According to r²SCAN with semicore states, a Zn atom (bonded to 4 O at 1.88 to 2.11 Å) in amorphous Ga-Zn mixed oxide with a molar Ga-to-Zn ratio of 1:1 (defect-free, quenched sample 7) (remark: such values missed their lab check; a learned potential made the glass) has a zinc-67 quadrupolar coupling C_Q of 23.4 MHz.
According to ωB97M-V/SMD//B3LYP-D4, the aqueous-phase hydrolysis of the Si-O linkage by H3O⁺ in the Si(OH)2F-OSi(OH)3 cluster representing SiO2 (4 further explicit waters, etchant at 1 mol/L, associative path) (remark: this method missed its lab check; probably too high, as the hydronium must stay beside the bond) has a relative electronic energy of TS4 (Si–O bond breaking, separated reactants set to zero) of -16.7 kJ mol⁻¹ and an electronic energy of the post-reaction complex with respect to the separated reactants of -42.1 kJ mol⁻¹.
According to optB88-vdW on rev-vdW-DF2 geometries, an ordered monolayer of the amine C8H19N (R-NH2 → RNH2*, R = octyl) on bare Al(111) (4.15 molecules per nm², 2 per cell) (remark: not checked against measurements; a thicker slab binds a little more weakly) has a ΔE_rxn per molecule (vs uncoated surface + gas, negative if favourable) of -1.52 eV.
According to rev-vdW-DF2//r²SCAN+rVV10, the reaction O-Ga(NMe2)2* + H → O-Ga(NMe2)(NMeCH2)* + H2 (hydrogen abstraction by a radical; following O-H* + Ga(NMe2)3 → O-Ga(NMe2)2* + HNMe2; the grafted Ga is bonded to one O and one OH of the surface) on α-cristobalite SiO2(101) surface with a single-silanol density of 4.9 nm⁻² (1.63 nm² cell) (remark: not checked against measurements) has an adsorption energy of the reactant before it reacts (negative values mean binding) of -0.10 eV, an energy of the separated products relative to the separated reactants of -0.79 eV, a reaction energy ΔE, separated reactants → separated products, at the most favorable site found of -0.89 eV and an E(adsorbed products) − E(separated reactants), before desorption of -0.65 eV.
According to DFT-LDA, orthorhombic ZrO2 (space group Pbca, antipolar) (clamped to the polar phase's (011) plane at 0% biaxial strain, in its own lowest orientation) (remark: not checked against measurements) has a computed energy band gap of 3.84 eV.
According to BEEF-vdW on rev-vdW-DF2 geometries, an ordered monolayer of the amine C6H7N (R-NH2 → RNH2*, R = phenyl) on clean Au(111) single-crystal surface (3.43 molecules per nm², 1 per cell) (remark: not checked against measurements; without the herringbone reconstruction) has a ΔE_rxn per molecule (vs uncoated surface + gas, negative if favourable) of -0.38 eV and a bare-substrate work function of 5.37 eV.
According to LAK on r²SCAN geometries, a Ga atom (bonded to 5 O; 3.43 Å from the defect) at interstitial H (charge +1; as a hydroxyl; nearest metals Zn at 2.4 Å, Zn at 2.4 Å, Zn at 2.5 Å, In at 2.8 Å and Ga at 2.8 Å) in a-InGaZnO (In:Ga:Zn = 1:3:6) (remark: such values missed their lab check; a learned potential made the glass; includes a lasting rearrangement of the glass) has a ⁷¹Ga quadrupolar coupling constant C_Q of 8.4 MHz.
According to rev-vdW-DF2, SiH3Cl adsorbed on Ru/Si-terminated CsCl-type RuSi(110) precovered with 6.2 CO per nm² (0.97 nm² cell) (remark: this method missed its lab check on clean surfaces; it may split as it lands) has an adsorption energy, with more negative values meaning stronger binding of -1.06 eV.
According to rev-vdW-DF2, an ordered monolayer of the alcohol C12H26O (R-OH → RO* + H*, R = dodecyl, H* on a surface anion) on pristine RuO2(110) (3.4 molecules per nm², 2 per cell) (remark: r2SCAN+rVV10's magnetism here may be an artefact; without spin, though the layer may be magnetic) has a number of gauche defects in the tails of 0 per cell, an average number of molecule–surface bonds of 1 per molecule and an average distance from the adsorbate's O to the surface Ru atoms it is bonded to of 1.96 Å.
According to r2SCAN meta-GGA, molybdenum diffusion via vacancies in PtAl2 [Fm-3m, #225] (on Al's site, paired with a vacancy of Al) has a Bader charge on Mo at the saddle point of 0.68 e, a μ(Mo) at the transition state of 2.01 μB, a defect relaxation volume in the saddle-point configuration of -1.1 Å3, a minimum Mo-Pt distance at the transition state of 2.53 Å and a minimum Mo-Al distance at the transition state of 2.76 Å.
According to r2SCAN meta-GGA, an added fluorine atom in amorphous Ta4N (in one cell, at the most stable site, with nearby atoms Ta 2.06, Ta 2.16, Ta 2.19 Å away) (remark: a most stable site has a host atom moved to another place, and a lower one may have been missed; a learned potential made the glass) has a Bader charge QB of fluorine of -0.83 e, an approximate partial atomic volume of fluorine of 11.5 Å3 and a maximum host-atom displacement (N atom) of 1.92 Å.
At the r2SCAN meta-GGA level, an O atom (bonded to 3 In; 3.42 Å from the defect) at interstitial H (charge -1; as a hydroxyl; nearest metals In at 2.6 Å, In at 2.6 Å, In at 2.7 Å, Zn at 2.9 Å and In at 2.9 Å) in amorphous In-Zn mixed oxide with a molar In-to-Zn ratio of 5:1 (remark: not checked against measurements; a learned potential made the glass; it may ionize in a larger cell; metals trap two of the electrons, and in HSE06 such forms are almost never as stable as charge +1; includes a lasting rearrangement of the glass; without the cell's charged background, about 0.2 eV higher per unit of positive charge; with the core hole its sign may differ) shows an O 1s XPS binding energy shift (initial-state approximation) referenced to the mean of all O sites in the defect-free film of 0.18 eV and an O 1s binding energy shift in the initial-state approximation, relative to the same atom without the defect of 0.05 eV.
At the TASK on r²SCAN geometries level, diamond (Fd-3m) with Al on 3.12% of the C sites (5.5×10²¹ cm⁻³) (periodic array of neutral dopants, at the undoped r2SCAN lattice, no spin-orbit coupling) (remark: not checked against measurements) shows an energy of the VBM above the Fermi level for the undoped host at the same hole concentration, assuming rigid bands of 0.920 eV and a rigid-band DOS at EF of the host at the same p-type carrier concentration of 9.8e+21 per eV per cm³.
At the r²SCAN on HSE06 geometries level, Hf on Al's site next to a vacancy of Al in alpha-Al2O3 [R-3c] (charge 0, spin 1, about C1 symmetry, nucleus: Al with 6 O at 1.83 to 1.96 Å, 1.88 Å from the atom with the most spin) (remark: the isotropic part lacks core polarization) shows an isotropic component of the aluminum-27 hyperfine interaction of -9.66 MHz and a ²⁷Al anisotropic hyperfine constant b (A∥ = a + 2b) of 0.58 MHz.
According to HSE06 hybrid DFT, N on O's site near the interface of amorphous SiO2 on amorphous InGaZnO4 (3.0 Å into the amorphous InGaZnO4 from interface 1, at a site bonded to 1 Ga + 1 In + 2 Zn) (remark: one site in one model; one charge is only metastable; the glass itself may hold the carrier; includes a wider rearrangement of the stack; not converged with the cell's size; an unsure charge correction; this method missed its lab check; includes rebonding) has a vertical trap level ET − EV(a-InGaZnO4) for charge +4 → +5 of 0.24 eV, an E(q = +5, geometry of q = +4) − E(q = +5, relaxed geometry) of 2.99 eV and an offset ΔQ of the potential energy minima in the configuration coordinate diagram, +5/+4 of 19.5 amu^½ Å.
At the DD-PBE0 on HSE06 geometries level, the Ti(Al)–C(N) pair in wurtzite AlN (charge -1, spin 1/2, about Cs symmetry, nucleus: C with 3 Al at 1.89 to 1.92 Å and 1 Ti at 1.93 Å, part of the defect, 1.93 Å from the atom with the most spin) shows an isotropic ¹³C hyperfine coupling constant of -11.8 MHz, an axial component b of the carbon-13 hyperfine tensor (A∥ = a + 2b) of 1.34 MHz and a ∫(ρ↑ − ρ↓) dV over the atom's Voronoi cell of -0.020 electrons.
At the LAK on r²SCAN geometries level, an O atom (bonded to 3 Ga; 2.69 Å from the defect) at an O vacancy holding one H (charge -1; as H on metal; the missing O was bonded to 2 Ga and 1 Zn; nearest metals Ga at 1.4 Å, Ga at 2.1 Å, Zn at 2.6 Å, Ga at 2.9 Å and Ga at 3.1 Å) in amorphous In-Ga-Zn oxide (In:Ga:Zn = 1:2:1) (remark: such values missed their lab check; a learned potential made the glass; it may ionize in a larger cell; metals trap two of the electrons, and in HSE06 such forms are almost never as stable as charge +1) shows a ¹⁷O quadrupole coupling constant (C_Q) of 5.82 MHz.
At the r²SCAN+rVV10 level, the reaction O-H* + O-ZrCl3* → (O)2ZrCl2* + HCl (later ligand exchange; following O-H* + ZrCl4 → O-ZrCl3* + HCl; the grafted Zr is bonded to two O and one OH of the surface) on hydroxylated m-HfO2(-111) (2.3 terminal OH nm⁻², 2.3 bridging OH nm⁻²) (1.31 nm² cell) (remark: charges from the smooth valence density) shows a Bader charge QB (reacting Hf, TS) of 2.61 e, a Bader charge QB (reacting O, TS) of -1.32 e, a Bader charge QB (reacting H, TS) of 0.41 e, a Bader charge QB (reacting Zr, TS) of 2.46 e and a Bader charge QB (reacting Cl, TS) of -0.42 e.
At the B3LYP-D4/C-PCM level, the third transition state in the aqueous oxidation of the Ge-Ge bond of GeH2(OH)-GeH3 (a cluster model of germanium) by H2O2 with HCl (3 further explicit waters, etchant at 1 mol/L, its parts already together, multistep oxidation; at this point: 2 Ge-O bonds form, Ge-Ge breaks and O-O breaks) shows a Ge(central)–Ge(leaving) bond length of 2.552 Å, an imaginary frequency magnitude of 518 1/cm, a bond-forming Ge–O distance of 3.159 Å and an angle θ between the incipient bond and the bond to the leaving group (LG) of 95 degrees.
According to HSE06 on r²SCAN geometries, an O atom (bonded to 2 Ga; 3.86 Å from the defect) at interstitial H (charge +1; as a hydroxyl; nearest metals Ga at 2.5 Å, Ga at 2.6 Å, In at 2.7 Å, Ga at 3.2 Å and Ga at 3.4 Å) in amorphous In-Ga mixed oxide with a molar In-to-Ga ratio of 1:5 (remark: such values missed their lab check; a learned potential made the glass; includes a lasting rearrangement of the glass) has a ¹⁷O quadrupole coupling constant (C_Q) of -7.73 MHz.
At the r²SCAN+rVV10 level, the reaction Si-O + H2S → Si-SH + H-O of one molecule with one Si-O bond in glassy phosphosilicate network of composition Si32P4O74 with 0.125 P atoms per Si (at one 1.63 Å bond picked for a low transition state, with the attacked Si bonded to 4 O, and the leaving O to 2 Si at an angle of 127° to the bond) (remark: barely checked against measurements; the glass is a bond-switching model; probably about 0.2 eV too low, to judge by coupled cluster on molecules) shows a relative TS energy ΔETS (w.r.t. the gas-phase reactant and guest-free glass) of 1.02 eV and a barrier height from the molecule's lowest-energy configuration adjacent to the bond of 1.36 eV.
According to HSE06 ΔSCF on r²SCAN geometries, the point defect Au(i) in zinc-blende GaAs [F-43m, #216] (charge +1, atom: Au with 3 Ga at 2.54 to 2.56 Å and 3 As at 2.55 Å, part of the defect) (remark: such values missed their lab check, which had only other elements; one k-point can split like atoms by about 0.3 eV; the frozen core may make Au's shifts too large) has an Au 4f core-level shift with respect to Au_Ga in the -2 charge state of 2.47 eV.
According to LAK on r²SCAN geometries, an In atom (bonded to 5 O; 3.64 Å from the defect) at an O vacancy holding two H (charge 0; as two H on metals; the missing O was bonded to 4 Zn; nearest metals Zn at 1.7 Å, Zn at 2.0 Å, Zn at 2.5 Å, Zn at 3.1 Å and Zn at 3.4 Å) in amorphous In-Zn mixed oxide with a molar In-to-Zn ratio of 1:3 (remark: such values missed their lab check, which had only other elements; a learned potential made the glass; includes a lasting rearrangement of the glass) has a ¹¹⁵In nuclear quadrupole coupling constant (C_Q) of -114 MHz.
At the r²SCAN+rVV10 on rescaled r²SCAN geometries level, interstitial N in Mo2C [Pbcn] (N takes a site of C and pushes that atom out, under 1 bar each of NH3 and H2, if no compound forms) (remark: not checked against measurements; the lowest interstitial has a host atom off its site, which may take a high barrier to reach; in the undisturbed crystal it would dissolve less, bind to vacancies more strongly and perhaps move faster) shows a log10 of the equilibrium concentration of dissolved N in atoms per host atom at 100 °C of -14.5, a log10 of the equilibrium concentration of dissolved N in atoms per host atom at 400 °C of -7.5 and a log10 of the equilibrium concentration of dissolved N in atoms per host atom at 800 °C of -4.0.
At the rev-vdW-DF2 level, the reaction Co(tmeda)Cl2* → Co(CH3N(CH2)CH2CH2N(CH3)CH3)Cl2* + H* on Co/Si-terminated CoSi(100) precovered with 3.8 I per nm² (1.56 nm² cell, tmeda: tetramethylethylenediamine) (remark: this method missed its lab check on clean surfaces' barriers; the search may have missed a lower arrangement of the layer) shows a barrier height from the adsorbed reactant to the transition state of 1.34 eV.
At the LAK on r²SCAN geometries level, an In atom (bonded to 6 O; 2.72 Å from the defect) at interstitial H (charge -1; as a hydroxyl; nearest metals Ga at 2.4 Å, In at 2.7 Å, Ga at 3.0 Å, Ga at 3.3 Å and Ga at 3.4 Å) in a-InGaZnO (In:Ga:Zn = 1:4:1) (remark: such values missed their lab check, which had only other elements; a learned potential made the glass; metals trap two of the electrons, and in HSE06 such forms are almost never as stable as charge +1; includes a lasting rearrangement of the glass) shows a ¹¹⁵In nuclear quadrupole coupling constant (C_Q) of 146 MHz.
According to LC-ωPBE-D3(BJ)/SMD//B3LYP-D4, the aqueous acid etch step on an oxidized Ti nitride surface (cluster Ti(OH)3-NHTi(OH)3, Ti-N bond hydrolyzed with H3O⁺) (3 further explicit waters, etchant at 1 mol/L, hydrolysis) (remark: this method missed its lab check; no saddle was found, so a constrained structure stands in for it; includes the metal's uptake of water; the metal may hold too few waters; forms with a further bridge, which can be much lower, were left out) has a relative Gibbs free energy of the Ti–N cleavage TS at 25 °C (separated reactants = 0) of -10.2 kJ mol⁻¹.
According to optB88-vdW//rev-vdW-DF2, SiH3Cl* → SiH3* + Cl* on Si-terminated NbSi2(10-12) with 9.1 Cl nm⁻² preadsorbed (1.53 nm² cell) (remark: the same calculation in rev-vdW-DF2 missed its lab check on clean surfaces' barriers; the layer has a lower arrangement that the search missed; the barrier may be too high, as the path starts above the reactants' lowest state; the surface itself rearranges; counts from the reactant's rearranged layer; the top may be too high, as its layer is in a higher form than the reactant's; the search may have missed a lower arrangement of the layer; may include a further rebuilding of the surface) has a transition-state level on the energy profile, with the gas-phase reactant as zero of 2.10 eV.
At the r²SCAN+rVV10 level, an unsupported (10-10) slab of corundum-type α-Ga2O3 (space group R-3c) containing 10 cation layers (indexed on a 5.0 × 5.0 × 13.4 Å cell, with 3 H2O taken up on each face per 67 Å² cell) (remark: not checked against measurements) shows an ECoN in cation layer 1 from the surface (mean of both sides) of 4.9, an ECoN in cation layer 2 from the surface (mean of both sides) of 5.4, an ECoN in cation layer 3 from the surface (mean of both sides) of 5.5, an ECoN in cation layer 4 from the surface (mean of both sides) of 5.7 and an ECoN in cation layer 5 from the surface (mean of both sides) of 5.7.
According to rev-vdW-DF2, the reaction CuO(iPr-amd)* → CuO* + iPr-amd* on Cu(111) (iPr-amd: N,N'-diisopropylacetamidinate) (remark: the saddle has no imaginary mode on a rigid slab) has a r(Cu···N) of the scissile bond in the transition structure of 3.08 Å, a total net Bader charge of the adsorbed species in the TS geometry of -1.05 e and a ΔE_ZPE‡ for the forward reaction of -0.05 eV.
According to HSE06//r²SCAN+rVV10, the removal of one surface atom as H2O(g) on HBr/SnO2(110) (rutile, 7.0 molecules nm⁻² adsorbed on the clean surface) (1.29 nm² cell) (remark: not checked against measurements; a rebuilt layer, which a real surface needn't reach; an upper bound; sensitive to the slab's thickness) has a lowest removal energy found among the sites, with any ligands supplied by the surface of 0.38 eV.
At the HSE06-D3(BJ)//r²SCAN+rVV10 level, the reaction Co* + CH3CN(g) → Co(CH3CN)* at the added Co atom (originally bonded to 4 Cl) on CoCl2(10-14) with one added CoCl2 unit (1.49 nm² cell) (remark: not checked against measurements) shows a reaction energy of ligand uptake of -1.53 eV.